Computed values

trigonal K3Nb2V3O14 (No. 157)
functional: DFT (r2SCAN)
theoretical smallest valence-to-conduction band separation at the same k-point: 2.76 eV

rhombohedral NaTl(IO3)2 (No. 146)
functional: hybrid DFT (HSE06)
theoretical smallest valence-to-conduction band separation at the same k-point: 4.41 eV